[ωB97M-V/SMD//B3LYP-D4 with 12 explicit outer waters] [VO2(C2H4O2)(H2O)3]⁺ in aqueous solution, octahedral, singlet, ligand bound by 1 carboxyl O, protonated at carboxyl O; ligand, in any protonation state: acetate: intrinsic atomic orbital charge summed over the explicit outer waters = 0.44 e
[ωB97M-V/SMD//B3LYP-D4 with 12 explicit outer waters] [Hf(HPO4)(OH)3(H2O)2]- (solvent: water), octahedral, singlet, ligand bound by 1 phosphoryl O, protonated at phosphoryl O; ligand, in any protonation state: phosphate: intrinsic atomic orbital charge summed over the explicit outer waters = -0.27 e
[ωB97M-V/SMD//B3LYP-D4 with 12 explicit outer waters] [Cr(C6H5O7)(H2O)3] in aqueous solution, octahedral, quartet, ligand bound by 1 alcohol O and 2 carboxyl O, protonated at carboxyl O; ligand, in any protonation state: citrate: intrinsic atomic orbital charge summed over the explicit outer waters = 0.17 e
[ωB97M-V/SMD//B3LYP-D4 with 12 explicit outer waters] aqueous-phase [In(C4H5O6)(H2O)5]2+, octahedral, singlet, ligand bound by 1 carboxyl O, protonated at alcohol O ×2 and carboxyl O; ligand, in any protonation state: L-tartrate: intrinsic atomic orbital charge summed over the explicit outer waters = 0.70 e
[ωB97M-V/SMD//B3LYP-D4 with 12 explicit outer waters] aqueous [Ti(C5H7O2)(OH)3(H2O)], octahedral, singlet, ligand bound by 2 carbonyl O; ligand, in any protonation state: acetylacetonate: intrinsic atomic orbital charge summed over the explicit outer waters = 0.03 e
[ωB97M-V/SMD//B3LYP-D4 with 12 explicit outer waters] aqueous [FeF3(H2O)3], octahedral, sextet: intrinsic atomic orbital charge summed over the explicit outer waters = 0.23 e
[ωB97M-V/SMD//B3LYP-D4 with 12 explicit outer waters] [AuCl2(H2O)2]⁺ in aqueous solution, square planar, singlet: intrinsic atomic orbital charge summed over the explicit outer waters = 0.50 e
[ωB97M-V/SMD//B3LYP-D4 with 12 explicit outer waters] [Ge(C2H4NO2)(OH)3(H2O)] in aqueous solution, octahedral, singlet, ligand bound by 1 amine N and 1 carboxyl O; ligand, in any protonation state: glycinate: intrinsic atomic orbital charge summed over the explicit outer waters = -0.15 e
[ωB97M-V/SMD//B3LYP-D4 with 12 explicit outer waters] aqueous [NbO(C2O4)(OH)(H2O)2], octahedral, singlet, ligand bound by 2 carboxyl O; ligand, in any protonation state: oxalate: intrinsic atomic orbital charge summed over the explicit outer waters = 0.30 e
[ωB97M-V/SMD//B3LYP-D4 with 12 explicit outer waters] aqueous [Ni(C6H5O7)(H2O)3]⁻, octahedral, triplet, ligand bound by 1 alcohol OH and 2 carboxyl O, protonated at coordinated alcohol O; ligand, in any protonation state: citrate: intrinsic atomic orbital charge summed over the explicit outer waters = -0.24 e
[ωB97M-V/SMD//B3LYP-D4 with 12 explicit outer waters] [HfCl2(OH)2(H2O)2] in aqueous solution, octahedral, singlet: intrinsic atomic orbital charge summed over the explicit outer waters = 0.28 e
[ωB97M-V/SMD//B3LYP-D4 with 12 explicit outer waters] [Sn(C3H2O4)(H2O)2] in aqueous solution, seesaw, singlet, ligand bound by 2 carboxyl O; ligand, in any protonation state: malonate: intrinsic atomic orbital charge summed over the explicit outer waters = 0.02 e